vacuum-separated HfO2 (101) slab containing 6 cation planes and constructed from the tetragonal structure (space group P42/nmc), indexed with a = 3.6 Å, b = 3.6 Å, c = 5.2 Å, no adsorbates, In-doped in the first cation layer, 2 In on Hf sites and 1 O vacancy per 45 Å² cell | r2SCAN on r2SCAN+rVV10 geometries (remark: not checked against measurements; includes the doped film's leaving its phase) | solution energy (taking up bixbyite In2O3 and giving off monoclinic HfO2) -0.632 eV per In | change in vacuum-level offset upon doping (face nearer the dopants minus far face) 2.05 eV